Simulation summary

[HSE06 with independent particles, at 689 nm] gallium phosphide, wavelength: 689: HSE06 refractive index at 689 nm (for photon energies below the direct gap) = 3.02, Δn at 689 nm (HSE06 bands, for hν < direct Eg) = 0.000